Computed values

When a short-circuited Pt(111)/Hf₀.₅Zr₀.₅O₂(111)/Pt(111) capacitor with the film in the ferroelectric Pca2_1 phase (6 cation planes thick, ordered alloy, fcc Pt strained to fit the film, abrupt single-domain model, polarization counted from cubic fluorite, polarized from bottom to top, with one O vacancy just above cation plane 5 from the bottom (by its place in the cubic fluorite), on a site that is fourfold in the bulk, one per 45 Å², neutral cell, planes counted from the interface that the polarization points away from) is calculated with r²SCAN+rVV10 (remark: not checked against measurements; an electrode reconstructed), the mean cation Bader charge in cation plane 1 is 2.62 e, the mean cation Bader charge in cation plane 2 is 2.67 e, the mean cation Bader charge in cation plane 3 is 2.67 e, the mean cation Bader charge in cation plane 4 is 2.67 e, the mean cation Bader charge in cation plane 5 is 2.63 e and the mean cation Bader charge in cation plane 6 is 2.52 e. We ran r²SCAN+rVV10 on a wurtzite Al₀.₆₇Sc₀.₃₃N(0001) film sandwiched between Ti-terminated TiN(111) electrodes under short-circuit conditions (8 cation planes thick, ordered alloy with zigzag chains of the rarer cation, rock-salt TiN strained to fit the film, abrupt single-domain model, polarized from bottom to top, with one added N atom in the layer of cation plane 2 from the bottom, one per 55 Å², neutral cell, planes counted from the interface that the polarization points away from) (remark: not checked against measurements; the electrode is strained by up to 5.6%) and found that its mean cation Bader charge in cation plane 1 is 2.16 e, its mean cation Bader charge in cation plane 2 is 2.23 e, its mean cation Bader charge in cation plane 3 is 2.23 e, its mean cation Bader charge in cation plane 4 is 2.23 e, its mean cation Bader charge in cation plane 5 is 2.23 e and its mean cation Bader charge in cation plane 6 is 2.23 e. We ran r²SCAN+rVV10 on a shorted capacitor of wurtzite AlN (0001) between Ru(0001) electrodes (8 cation planes thick, hcp Ru strained to fit the film, abrupt single-domain model, with 1/3 H added for each outermost cation at its top interface, polarized toward the top interface, planes counted from the interface that the polarization points away from) (remark: not checked against measurements) and found that its mean cation Bader charge in cation plane 1 is 2.39 e, its mean cation Bader charge in cation plane 2 is 2.40 e, its mean cation Bader charge in cation plane 3 is 2.40 e, its mean cation Bader charge in cation plane 4 is 2.40 e, its mean cation Bader charge in cation plane 5 is 2.40 e and its mean cation Bader charge in cation plane 6 is 2.40 e. We ran r²SCAN+rVV10 on a shorted capacitor with a tetragonal PbTiO₃ (001) ferroelectric layer (P4mm) on SrRuO₃(001) with SrO termination and under Al(001) (slab of 17 cation planes, TiO₂-terminated, cubic perovskite SrRuO₃ and fcc Al strained to fit the film, sharp single-domain model, P directed toward the bottom interface, planes indexed from the top) (remark: not checked against measurements; an electrode reconstructed) and found that its mean cation Bader charge in cation plane 1 is 2.18 e, its mean cation Bader charge in cation plane 2 is 1.42 e, its mean cation Bader charge in cation plane 3 is 2.27 e, its mean cation Bader charge in cation plane 4 is 1.42 e, its mean cation Bader charge in cation plane 5 is 2.27 e and its mean cation Bader charge in cation plane 6 is 1.42 e. When a shorted capacitor of polar (Pca21) HfO2 (111) between Pd(111) electrodes (6 cation planes thick, fcc Pd strained to fit the film, abrupt single-domain model, polarization counted from cubic fluorite, planes counted from the interface that the polarization points away from) is calculated with r²SCAN+rVV10 (remark: not checked against measurements), the mean cation Bader charge in cation plane 1 is 2.61 e, the mean cation Bader charge in cation plane 2 is 2.66 e, the mean cation Bader charge in cation plane 3 is 2.66 e, the mean cation Bader charge in cation plane 4 is 2.66 e, the mean cation Bader charge in cation plane 5 is 2.66 e and the mean cation Bader charge in cation plane 6 is 2.56 e. We ran r²SCAN+rVV10 on an MIM capacitor of t-phase (P42/nmc) Hf₀.₅Zr₀.₅O₂ (100) with its N-terminated TiN(111) top and bottom electrodes shorted (8 cation planes thick, ordered alloy, clamped to the polar phase's lattice, pseudocubic indices, fourfold axis in the plane along the polar phase's long axis, rock-salt TiN strained to fit the film, abrupt single-domain model, planes counted from an interface, mean of both sides) (remark: not checked against measurements; the film didn't stay uniform, so its phase and any polarization are only the starting ones; an electrode reconstructed) and found that its mean cation Bader charge in cation plane 1 is 2.59 e, its mean cation Bader charge in cation plane 2 is 2.65 e, its mean cation Bader charge in cation plane 3 is 2.67 e and its mean cation Bader charge in cation plane 4 is 2.66 e. When a wurtzite AlN(0001) thin-film capacitor with its top and bottom Pd(001) electrodes shorted together (film: 8 cation layers, single domain, electrodes: FCC Pd strained to film, interfaces: abrupt, layer numbering: ascending in the direction of P) is calculated with r²SCAN+rVV10 (remark: not checked against measurements), the mean cation Bader charge in cation plane 1 is 2.39 e, the mean cation Bader charge in cation plane 2 is 2.39 e, the mean cation Bader charge in cation plane 3 is 2.40 e, the mean cation Bader charge in cation plane 4 is 2.40 e, the mean cation Bader charge in cation plane 5 is 2.40 e and the mean cation Bader charge in cation plane 6 is 2.40 e. When a shorted capacitor of wurtzite Al0.67Sc0.33N (0001) between Pt(111) electrodes (8 cation planes thick, ordered alloy with zigzag chains of the rarer cation, fcc Pt strained to fit the film, abrupt single-domain model, polarized from bottom to top, with one N vacancy in the layer of cation plane 3 from the bottom, one per 55 Å², neutral cell, planes counted from the interface that the polarization points away from) is calculated with r²SCAN+rVV10 (remark: not checked against measurements), the mean cation Bader charge in cation plane 1 is 2.23 e, the mean cation Bader charge in cation plane 2 is 2.14 e, the mean cation Bader charge in cation plane 3 is 2.05 e, the mean cation Bader charge in cation plane 4 is 2.23 e, the mean cation Bader charge in cation plane 5 is 2.23 e and the mean cation Bader charge in cation plane 6 is 2.23 e.